Simulation summary

Formula	System	Method	Ta–Se nearest-neighbour bond length for charge +3 [Å]	Displacement of Ta from the lattice site in charge state +3 [Å]	Ta–Se nearest-neighbour bond length for charge +1 [Å]	Displacement of Ta from the lattice site in charge state +1 [Å]
ZnSe (zinc selenide)	Ta_Zn defect	DFT-HSE06	2.41	0.06	2.52	0.04